Calculated properties

r²SCAN predicts that B$_{2}$Co$_{3}$Gd (P6/mmm) has a modulus of rigidity (G) of 134 GPa and an elastic modulus of 330 GPa.
r²SCAN gives BIr$_{6}$Th$_{2}$ (Fm-3m) a modulus of rigidity (G) of 92 GPa and an elastic modulus of 245 GPa.
r2SCAN+rVV10 gives O$_{8}$Se$_{2}$Sn (C2/c) a modulus of rigidity (G) of 15 GPa and an elastic modulus of 37 GPa.
r²SCAN gives GeHf$_{2}$Ni (P2$_{1}$/m) a modulus of rigidity (G) of 78 GPa and an elastic modulus of 201 GPa.
r2SCAN+rVV10 predicts that Ga$_{3}$InSe$_{4}$ (P6$_{3}$mc) has a modulus of rigidity (G) of 18 GPa and an elastic modulus of 46 GPa.
r2SCAN+rVV10 predicts that La$_{4}$Pd$_{3}$Te (P6$_{3}$/mmc) has a modulus of rigidity (G) of 24 GPa and an elastic modulus of 63 GPa.
r²SCAN predicts that BCdGaO$_{4}$ (Ccc2) has a modulus of rigidity (G) of 27 GPa and an elastic modulus of 76 GPa.
r2SCAN+rVV10 predicts that InSbSe$_{4}$ (P2/m) has a modulus of rigidity (G) of 18 GPa and an elastic modulus of 46 GPa.
r²SCAN predicts that AgGaTeSe (Cc) has a modulus of rigidity (G) of 18 GPa and an elastic modulus of 48 GPa.
r2SCAN+rVV10 predicts that NaCl-type NPr has a modulus of rigidity (G) of 99 GPa and an elastic modulus of 243 GPa.
r²SCAN predicts that AlCaFO$_{4}$Si (C2/c) has a modulus of rigidity (G) of 83 GPa and an elastic modulus of 207 GPa.
r2SCAN+rVV10 predicts that SrNiAs2 (Cmcm) has a modulus of rigidity (G) of 38 GPa and an elastic modulus of 98 GPa.
r²SCAN predicts that Pd$_{2}$RbSe$_{3}$ (P-3m1) has a modulus of rigidity (G) of 12 GPa and an elastic modulus of 30 GPa.
r²SCAN gives Hf$_{2}$NZn (P6$_{3}$/mmc) a modulus of rigidity (G) of 95 GPa and an elastic modulus of 236 GPa.
r²SCAN predicts that Ti3Rh2In3 (P-62m) has a modulus of rigidity (G) of 63 GPa and an elastic modulus of 163 GPa.
r²SCAN predicts that B$_{3}$NbW (Cmcm) has a modulus of rigidity (G) of 220 GPa and an elastic modulus of 537 GPa.
r²SCAN gives O$_{6}$PaV$_{3}$ (R3) a modulus of rigidity (G) of 68 GPa and an elastic modulus of 180 GPa.
r²SCAN gives CeLiO$_{3}$Rb (Cmcm) a modulus of rigidity (G) of 33 GPa and an elastic modulus of 83 GPa.
LDA predicts that Bi$_{2}$Te (P-3m1) has a modulus of rigidity (G) of 25 GPa and an elastic modulus of 63 GPa.
r²SCAN predicts that Gd$_{3}$Pd$_{4}$ (R-3) has a modulus of rigidity (G) of 23 GPa and an elastic modulus of 65 GPa.
r²SCAN predicts that O$_{20}$SnTi$_{9}$ (C2/m) has a modulus of rigidity (G) of 102 GPa and an elastic modulus of 262 GPa.
r²SCAN gives ScZr2Sb (I-4) a modulus of rigidity (G) of 47 GPa and an elastic modulus of 121 GPa.
r²SCAN predicts that Re$_{3}$Ta$_{5}$ (Im-3m) has a modulus of rigidity (G) of 129 GPa and an elastic modulus of 335 GPa.
r2SCAN+rVV10 predicts that Ag$_{7}$Sn (P-6m2) has a modulus of rigidity (G) of 31 GPa and an elastic modulus of 83 GPa.